Computed values

PBE+D3(BJ) predicts that a 2D sheet of tetragonal SnCuO$_2$ (space group P4mm) (4 layers) (remark: doubtful) has a density of electronic states g(E) within roughly 0.2 eV on either side of the Fermi level of 0.417 states/eV per atom.
GGA-PBE gives the (11$\bar{2}$0) face of trigonal Ti$_2$Co$_2$NiSi$_4$ (space group P3m1) (7.5 Å film) a density of electronic states g(E) within roughly 0.2 eV on either side of the Fermi level of 0.729 states/eV per atom.
GGA-PBE gives the (001) surface of In (space group I4/mmm) (13.7 Å film) (remark: doubtful) a density of electronic states g(E) within roughly 0.2 eV on either side of the Fermi level of 0.462 states/eV per atom.
GGA-PBEsol predicts that the (100) face of MnP-type platinum silicide (11.1 Å film) has a density of electronic states g(E) within roughly 0.2 eV on either side of the Fermi level of 0.293 states/eV per atom.
DFT-LDA gives a (111) slab of Ag (elemental silver) (about 9 Å thick) a density of electronic states g(E) within roughly 0.2 eV on either side of the Fermi level of 0.306 states/eV per atom.
MS2 predicts that tetragonal CaNiGeH (space group P4/nmm) has a density of electronic states g(E) within roughly 0.2 eV on either side of the Fermi level of 0.353 states/eV per atom.
GGA-PBE predicts that monoclinic TiSnS$_2$Se$_2$ (space group C2/m) has a density of electronic states g(E) within roughly 0.2 eV on either side of the Fermi level of 0.282 states/eV per atom.
GGA-PBEsol predicts that the (010) surface of TiTaSi4 (space group Amm2) (5.3 Å film) has a density of electronic states g(E) within roughly 0.2 eV on either side of the Fermi level of 0.637 states/eV per atom.
GGA-PBEsol predicts that the (001) face of cubic PdSbSe (space group P2$_1$3) (12.6 Å film) has a density of electronic states g(E) within roughly 0.2 eV on either side of the Fermi level of 0.348 states/eV per atom.
GGA-PBE gives the (11$\bar{2}$0) face of rhombohedral Ti$_2$CN (space group R$\bar{3}$m) (9.1 Å film) a density of electronic states g(E) within roughly 0.2 eV on either side of the Fermi level of 0.456 states/eV per atom.
r²SCAN gives hexagonal AlCu (space group P$\bar{6}$m2) a density of electronic states g(E) within roughly 0.2 eV on either side of the Fermi level of 0.217 states/eV per atom.
r²SCAN predicts that trigonal VSe$_2$ (vanadium diselenide) (space group P$\bar{3}$m1) (remark: not the ground state) has a density of electronic states g(E) within roughly 0.2 eV on either side of the Fermi level of 0.432 states/eV per atom, a mean Fermi velocity ⟨v$_F$⟩ of 2.576 10⁵ m/s, a degree of spin polarisation around E$_F$ of 49.86 % and a highest spin moment of any atom of 1.197 μB.